Computed values

Crystal	Method	Remark	Nearest-neighbor Ag distance at the step foot [Å]	Bader atomic charge at the step foot [e]	Absolute Hirshfeld spin moment at the foot of the step [μ_B]
one Mo adatom at the A step of Ag(111), the step with a square microfacet	r2SCAN+rVV10	the adatom is metastable, as it's lower once it enters or rearranges the surface	2.84	0.45	4.23